Computed values

## orthorhombic As6 B1 Ga3 In2 in Pmm2
PET-MAD-S 1.6 (machine-learned potential) results
enthalpy of formation: -0.2 eV atom⁻¹